Simulation summary

[PBEsol on HSE06 geometries] monoclinic HfO2 (P21/c), Sn on Hf's site next to Zr on Hf's site, charge -1, spin 1/2, about C1 symmetry, nucleus: O with 3 Hf at 2.10 to 2.21 Å and 1 Sn at 2.35 Å, 2.35 Å from the atom with the most spin (remark: this charge is never the stable one): isotropic part of the ¹⁷O hyperfine tensor = -51.4 MHz, uniaxial hyperfine constant b of the oxygen-17 nucleus (A∥ = a + 2b) = -5.61 MHz, C_Q(¹⁷O) = -1.54 MHz, N↑ − N↓ in the atom's Voronoi cell = 0.054 electrons